O_i in o-hafnium oxide in Pca21 (charge +1, spin 1/2, about C1 symmetry, nucleus: Hf with 8 O at 2.04 to 2.30 Å, 2.19 Å from the atom with the most spin) was studied in r2SCAN on HSE06 geometries (remark: this charge is never the stable one; the electron may be partly the host's own; the isotropic part lacks core polarization), where its isotropic ¹⁷⁷Hf hyperfine coupling a equals -9.41 MHz and its axial ¹⁷⁷Hf hyperfine coupling b (A∥ = a + 2b) equals -0.36 MHz.